DFT-r2SCAN run on a-InGaZnO (In:Ga:Zn = 3:1:1), O atom (bonded to 2 In and 1 Zn; to 2 In and 2 Zn without the defect; 2.99 Å from the defect) at an O vacancy with one H 3.9 Å away (charge -1; as H on metal; the missing O was bonded to 2 In and 1 Zn; the metals nearest to the vacant site are Ga at 1.1 Å, Zn at 1.8 Å, Zn at 2.0 Å, In at 3.3 Å and Zn at 3.4 Å) (remark: such values missed their lab check; a learned potential made the glass; it may ionize in a larger cell; metals trap two of the electrons, and in HSE06 such forms are almost never as stable as charge +1) finished: ¹⁷O QCC (C_Q) = -3.70 MHz, ηQ = 0.47
DFT-r2SCAN run on a-InGaZnO (In:Ga:Zn = 1:4:1), O atom (bonded to 1 In, 2 Ga and 1 Zn; 3.94 Å from the defect) at interstitial H (charge -1; as a hydroxyl; nearest metals Ga at 2.3 Å, Ga at 2.5 Å, Ga at 2.5 Å, Ga at 2.6 Å and Ga at 2.7 Å) (remark: such values missed their lab check; a learned potential made the glass; it may ionize in a larger cell; metals trap two of the electrons, and in HSE06 such forms are almost never as stable as charge +1) finished: ¹⁷O QCC (C_Q) = -4.87 MHz, ηQ = 0.78
LAK on r2SCAN geometries run on indium zinc oxide (amorphous, 2 In per 1 Zn), O atom (bonded to 3 In and 1 Zn; 3.76 Å from the defect) at interstitial H (charge +1; as a hydroxyl; nearest metals Zn at 2.5 Å, In at 2.6 Å, In at 2.6 Å, Zn at 2.7 Å and In at 2.8 Å) (remark: such values missed their lab check; a learned potential made the glass) finished: ¹⁷O QCC (C_Q) = -1.72 MHz
DFT-r2SCAN run on a-InGaZnO (In:Ga:Zn = 3:2:1), O atom (bonded to 1 In, 1 Ga and 2 Zn; 2.83 Å from the defect) at an O vacancy (charge 0; the missing O was bonded to 1 In, 1 Ga and 2 Zn; nearest metals In at 1.7 Å, Zn at 1.9 Å, Zn at 2.2 Å, Ga at 2.6 Å and In at 3.6 Å) (remark: such values missed their lab check; a learned potential made the glass; includes a lasting rearrangement of the glass) finished: ¹⁷O QCC (C_Q) = -4.30 MHz, ηQ = 0.39
LAK on r2SCAN geometries run on gallium zinc oxide (amorphous, 5 Ga per 1 Zn), O atom (bonded to 3 Ga and 1 Zn at 1.88 to 2.35 Å), defect-free, melt-quenched sample 7 (remark: such values missed their lab check; a learned potential made the glass) finished: ¹⁷O QCC (C_Q) = 4.04 MHz
HSE06 on r2SCAN geometries run on amorphous In-Zn oxide (In:Zn = 1:2), O atom (bonded to 1 In and 3 Zn; 3.40 Å from the defect) at an O vacancy holding two H (charge 0; as two H on metals; the missing O was bonded to 2 In and 1 Zn; nearest metals Zn at 1.8 Å, In at 1.9 Å, In at 2.4 Å, In at 3.1 Å and Zn at 3.6 Å) (remark: such values missed their lab check; a learned potential made the glass) finished: ¹⁷O QCC (C_Q) = -3.80 MHz
r2SCAN with semicore states run on indium gallium oxide (amorphous, 1 In per 1 Ga), O atom (bonded to 1 In and 2 Ga at 1.88 to 2.27 Å), defect-free, melt-quenched sample 7 (remark: such values missed their lab check; a learned potential made the glass) finished: ¹⁷O QCC (C_Q) = 6.71 MHz
LAK on r2SCAN geometries run on amorphous InGaZnO4 of low density (5.53 g/cm³), O atom (bonded to 2 Ga; 3.35 Å from the defect) at an O vacancy with one H 4.3 Å away (charge +1; as H on metal; the missing O was bonded to 3 Ga and 1 Zn; the metals nearest to the vacant site are Ga at 2.1 Å, Zn at 2.2 Å, Ga at 2.4 Å, Ga at 2.5 Å and Ga at 3.1 Å) (remark: such values missed their lab check; a learned potential made the glass; the structure isn't a minimum in HSE06) finished: ¹⁷O QCC (C_Q) = 4.75 MHz
LAK on r2SCAN geometries run on amorphous In-Ga-Zn oxide (In:Ga:Zn = 10:1:1), O atom (bonded to 3 In and 1 Ga; 3.79 Å from the defect) at an O vacancy with one H 3.1 Å away (charge -1; as H on metal; the missing O was bonded to 4 In; the metals nearest to the vacant site are In at 1.7 Å, In at 1.9 Å, In at 2.2 Å, In at 3.1 Å and In at 3.7 Å) (remark: such values missed their lab check; a learned potential made the glass; it may ionize in a larger cell; metals trap two of the electrons, and in HSE06 such forms are almost never as stable as charge +1) finished: ¹⁷O QCC (C_Q) = -1.95 MHz
DFT-r2SCAN run on a-InGaZnO (In:Ga:Zn = 3:1:2), O atom (bonded to 2 In and 1 Zn; 2.72 Å from the defect) at an O vacancy holding two H (charge 0; as two H on metals; the missing O was bonded to 2 In, 1 Ga and 1 Zn; nearest metals In at 2.0 Å, In at 2.2 Å, Ga at 2.3 Å, Zn at 2.8 Å and Ga at 3.3 Å) (remark: such values missed their lab check; a learned potential made the glass; includes a lasting rearrangement of the glass) finished: ¹⁷O QCC (C_Q) = 4.74 MHz, ηQ = 0.57
LAK on r2SCAN geometries run on a-InGaZnO (In:Ga:Zn = 2:3:1), O atom (bonded to 3 Ga and 1 Zn at 1.87 to 2.50 Å), defect-free, melt-quenched sample 4 (remark: such values missed their lab check; a learned potential made the glass) finished: ¹⁷O QCC (C_Q) = 4.29 MHz
DFT-r2SCAN run on a-InGaZnO (In:Ga:Zn = 1:3:6), O atom (bonded to 4 Zn; 2.71 Å from the defect) at an O vacancy holding one H (charge +1; as H on metal; the missing O was bonded to 1 Ga and 3 Zn; nearest metals Zn at 1.8 Å, Zn at 1.8 Å, Zn at 2.7 Å, Zn at 2.9 Å and Ga at 2.9 Å) (remark: such values missed their lab check; a learned potential made the glass; includes a lasting rearrangement of the glass; the sign means little, as η is near 1) finished: ¹⁷O QCC (C_Q) = 2.60 MHz, ηQ = 0.91
LAK on r2SCAN geometries run on amorphous In-Ga-Zn oxide (In:Ga:Zn = 5:1:3), O atom (bonded to 2 In and 1 Ga; 2.82 Å from the defect) at interstitial H (charge -1; as H on metal; nearest metals In at 1.8 Å, In at 1.9 Å, Zn at 2.8 Å, Ga at 2.9 Å and Zn at 3.2 Å) (remark: such values missed their lab check; a learned potential made the glass; usually not the lowest form at this charge) finished: ¹⁷O QCC (C_Q) = 4.82 MHz
HSE06 on r2SCAN geometries run on gallium zinc oxide (amorphous, 2 Ga per 1 Zn), O atom (bonded to 3 Ga; 3.63 Å from the defect) at interstitial H (charge +1; as a hydroxyl; nearest metals Ga at 2.4 Å, Zn at 2.4 Å, Ga at 2.6 Å, Ga at 3.1 Å and Ga at 3.3 Å) (remark: such values missed their lab check; a learned potential made the glass) finished: ¹⁷O QCC (C_Q) = 5.76 MHz
DFT-r2SCAN run on indium gallium oxide (amorphous, 1 In per 2 Ga), O atom (bonded to 3 In and 1 Ga; 2.78 Å from the defect) at an O vacancy holding one H (charge -1; as H on metal; the missing O was bonded to 1 In and 2 Ga; nearest metals Ga at 1.5 Å, In at 1.6 Å, Ga at 2.3 Å, Ga at 3.3 Å and In at 3.4 Å) (remark: such values missed their lab check; a learned potential made the glass; metals trap two of the electrons, and in HSE06 such forms are almost never as stable as charge +1) finished: ¹⁷O QCC (C_Q) = 1.78 MHz, ηQ = 0.47
r2SCAN with semicore states run on amorphous In-Ga-Zn oxide (In:Ga:Zn = 4:1:1), O atom (bonded to 3 In and 1 Zn at 1.97 to 2.29 Å), defect-free, quenched sample 6 (remark: such values missed their lab check; a learned potential made the glass) finished: ¹⁷O QCC (C_Q) = -2.46 MHz
LAK on r2SCAN geometries run on a-InGaZnO (In:Ga:Zn = 2:1:3), O atom (bonded to 1 In and 2 Ga; 2.97 Å from the defect) at interstitial H (charge +1; as a hydroxyl; nearest metals Zn at 2.4 Å, Zn at 2.5 Å, In at 2.5 Å, Ga at 2.7 Å and In at 2.7 Å) (remark: such values missed their lab check; a learned potential made the glass; includes a lasting rearrangement of the glass) finished: ¹⁷O QCC (C_Q) = 4.51 MHz
HSE06 on r2SCAN geometries run on indium zinc oxide (amorphous, 5 In per 1 Zn), O atom (bonded to 4 In; 2.73 Å from the defect) at interstitial H (charge -1; as H on metal; nearest metals In at 1.9 Å, In at 1.9 Å, In at 3.1 Å, In at 3.3 Å and Zn at 3.4 Å) (remark: such values missed their lab check; a learned potential made the glass; usually not the lowest form at this charge) finished: ¹⁷O QCC (C_Q) = 1.95 MHz
LAK on r2SCAN geometries run on gallium zinc oxide (amorphous, 1 Ga per 1 Zn), O atom (bonded to 2 Ga and 1 Zn; 3.04 Å from the defect) at interstitial H (charge +1; as a hydroxyl; nearest metals Ga at 2.3 Å, Zn at 2.4 Å, Zn at 2.5 Å, Ga at 2.7 Å and Ga at 2.8 Å) (remark: such values missed their lab check; a learned potential made the glass) finished: ¹⁷O QCC (C_Q) = 4.07 MHz
DFT-r2SCAN run on a-InGaZnO (In:Ga:Zn = 1:3:2), O atom (bonded to 2 Ga and 1 Zn; 3.91 Å from the defect) at interstitial H (charge -1; as H on metal; nearest metals Ga at 1.6 Å, Zn at 1.8 Å, Ga at 3.1 Å, In at 3.2 Å and Ga at 3.3 Å) (remark: such values missed their lab check; a learned potential made the glass; usually not the lowest form at this charge) finished: ¹⁷O QCC (C_Q) = 5.92 MHz, ηQ = 0.25
DFT-r2SCAN run on a-InGaZnO (In:Ga:Zn = 1:1:2), O atom (of a hydroxyl; neighbours Zn at 1.98 Å (which has 4 O), In at 2.24 Å (6 O), In at 2.39 Å (6 O); H at 0.968 Å; 0.97 Å from the defect) at interstitial H (charge -1; as a hydroxyl; nearest metals Zn at 2.4 Å, In at 2.6 Å, In at 2.7 Å, Ga at 2.9 Å and Zn at 2.9 Å) (remark: such values missed their lab check; a learned potential made the glass; it may ionize in a larger cell; metals trap two of the electrons, and in HSE06 such forms are almost never as stable as charge +1; includes a lasting rearrangement of the glass) finished: ¹⁷O QCC (C_Q) = -6.60 MHz, ηQ = 0.04
DFT-r2SCAN run on amorphous In-Zn oxide (In:Zn = 1:1), O atom (bonded to 2 In and 1 Zn; 3.37 Å from the defect) at an O vacancy with one H 4.6 Å away (charge -1; as H on metal; the missing O was bonded to 3 In and 1 Zn; the metals nearest to the vacant site are In at 1.7 Å, In at 2.3 Å, In at 2.5 Å, In at 2.5 Å and Zn at 3.5 Å) (remark: such values missed their lab check; a learned potential made the glass; it may ionize in a larger cell; metals trap two of the electrons, and in HSE06 such forms are almost never as stable as charge +1) finished: ¹⁷O QCC (C_Q) = 3.94 MHz, ηQ = 0.48
LAK on r2SCAN geometries run on indium gallium oxide (amorphous, 1 In per 5 Ga), O atom (bonded to 1 In and 2 Ga; 2.80 Å from the defect) at an O vacancy holding one H (charge +1; as H on metal; the missing O was bonded to 3 Ga; nearest metals Ga at 1.9 Å, Ga at 2.1 Å, Ga at 2.4 Å, Ga at 3.4 Å and Ga at 3.6 Å) (remark: such values missed their lab check; a learned potential made the glass; includes a lasting rearrangement of the glass) finished: ¹⁷O QCC (C_Q) = 4.32 MHz
HSE06 on r2SCAN geometries run on gallium zinc oxide (amorphous, 1 Ga per 2 Zn), O atom (bonded to 1 Ga and 2 Zn; 2.84 Å from the defect) at an O vacancy (charge +2; the missing O was bonded to 4 Zn; nearest metals Zn at 2.2 Å, Zn at 2.6 Å, Zn at 2.8 Å, Ga at 3.1 Å and Zn at 3.3 Å) (remark: such values missed their lab check; a learned potential made the glass; includes a lasting rearrangement of the glass) finished: ¹⁷O QCC (C_Q) = 5.39 MHz
LAK on r2SCAN geometries run on In2O3 with an amorphous structure, O atom (bonded to 3 In; to 4 In without the defect; 2.04 Å from the defect) at interstitial H (charge -1; as a hydroxyl; nearest metals In at 2.5 Å, In at 2.6 Å, In at 2.6 Å, In at 2.7 Å and In at 3.0 Å) (remark: such values missed their lab check; a learned potential made the glass; it may ionize in a larger cell; metals trap two of the electrons, and in HSE06 such forms are almost never as stable as charge +1; includes a lasting rearrangement of the glass; the sign means little, as η is near 1) finished: ¹⁷O QCC (C_Q) = -3.90 MHz
LAK on r2SCAN geometries run on a-InGaZnO (In:Ga:Zn = 5:1:6), O atom (bonded to 2 In and 2 Zn at 1.99 to 2.27 Å), defect-free, melt-quenched sample 6 (remark: such values missed their lab check; a learned potential made the glass) finished: ¹⁷O QCC (C_Q) = 4.12 MHz
DFT-r2SCAN run on a-InGaZnO (In:Ga:Zn = 2:1:2), O atom (bonded to 1 In and 3 Zn; 2.76 Å from the defect) at interstitial H (charge -1; as H on metal; nearest metals In at 1.8 Å, In at 2.0 Å, Zn at 2.4 Å, Zn at 2.7 Å and In at 3.2 Å) (remark: such values missed their lab check; a learned potential made the glass; usually not the lowest form at this charge; the sign means little, as η is near 1) finished: ¹⁷O QCC (C_Q) = 1.64 MHz, ηQ = 0.97
LAK on r2SCAN geometries run on gallium zinc oxide (amorphous, 1 Ga per 5 Zn), O atom (bonded to 1 Ga and 3 Zn; to 3 Zn without the defect; 3.78 Å from the defect) at interstitial H (charge -1; as a hydroxyl; nearest metals Zn at 2.4 Å, Zn at 2.5 Å, Zn at 2.6 Å, Zn at 2.6 Å and Zn at 2.8 Å) (remark: such values missed their lab check; a learned potential made the glass; it may ionize in a larger cell; metals trap two of the electrons, and in HSE06 such forms are almost never as stable as charge +1; includes a lasting rearrangement of the glass) finished: ¹⁷O QCC (C_Q) = -2.37 MHz
LAK on r2SCAN geometries run on a-InGaZnO (In:Ga:Zn = 2:1:1), O atom (bonded to 3 In and 1 Zn; 3.29 Å from the defect) at interstitial H (charge +1; as a hydroxyl; nearest metals Zn at 2.5 Å, In at 2.5 Å, Ga at 2.7 Å, In at 2.7 Å and In at 2.9 Å) (remark: such values missed their lab check; a learned potential made the glass; includes a lasting rearrangement of the glass) finished: ¹⁷O QCC (C_Q) = 1.66 MHz
LAK on r2SCAN geometries run on amorphous In-Ga-Zn oxide (In:Ga:Zn = 1:2:1), O atom (bonded to 2 In, 1 Ga and 1 Zn at 1.94 to 2.22 Å), defect-free, quenched sample 8 (remark: such values missed their lab check; a learned potential made the glass) finished: ¹⁷O QCC (C_Q) = -2.01 MHz
DFT-r2SCAN run on Ga2O3 with an amorphous structure, O atom (bonded to 3 Ga; 3.14 Å from the defect) at an O vacancy holding two H (charge 0; as two H on metals; the missing O was bonded to 3 Ga; nearest metals Ga at 1.7 Å, Ga at 2.1 Å, Ga at 2.9 Å, Ga at 3.2 Å and Ga at 3.5 Å) (remark: such values missed their lab check; a learned potential made the glass) finished: ¹⁷O QCC (C_Q) = -5.01 MHz, ηQ = 0.81